First-principles data

When the gas-phase reaction Rh(acac)(cod) → Rh(cyclo[CH2CH2CHCHCH2CHCHCH])(acac) + H (acac: acetylacetonate, cod: 1,5-cyclooctadiene) is calculated with a collision-limit estimate on r2SCAN-D4//PBE0-D3(BJ) with Lindemann falloff (remark: not checked against measurements), the upper-limit log10 k (k in s⁻¹) at 300 °C with 100 Pa of N2 as bath gas is -14.4.